Calculated properties

Q: What does Boltzmann equation in r2SCAN give for Sc3GeN2 (space group P-3m1) (temperature: 300)?
A: The mean fractional phonon linewidth ⟨Γ/ω⟩ at T = 300 K from r²SCAN is 6.2 % and the r2SCAN BTE coherent share of κ_lat at 300 K is 4.38 %.